Simulation summary

GLLB-SC predicts that hexagonal SrCsCO3F (P-6m2, No. 187) (-3% biaxial strain in the (11-20) plane, other dimensions held) has a mean electron mass of 0.54 m_e.
HSE predicts that monoclinic ordered Cs2Na0.5Li0.5BP2 (Cm, No. 8) has a theoretical smallest direct gap of 2.657 eV and a median energy of the optical transitions of 5.103 eV.